DFT results

When manganese at the platinum position (Mn_Pt) (site 1 of 4) in NbPt3 (space group P21/m, monoclinic) (with 4.17% manganese) is calculated with r2SCAN meta-GGA, the average DOS within approximately ±0.4 eV of the Fermi level is 0.485 states/eV per atom, the spin polarization near EF is -9.45 %, the total spin magnetic moment of the cell is 3.583 μ_B and the largest local spin magnetic moment μ_spin is 3.950 μ_B. We ran DFT (PBEsol) on phosphorus at the nitrogen position (P_N) in antiperovskite tetracobalt nitride (sublattice concentration 1/8) and found that its average DOS within approximately ±0.4 eV of the Fermi level is 1.155 states/eV per atom, its spin polarization near EF is -68.84 %, its total spin magnetic moment of the cell is 46.53 μ_B and its largest local spin magnetic moment μ_spin is 1.960 μ_B.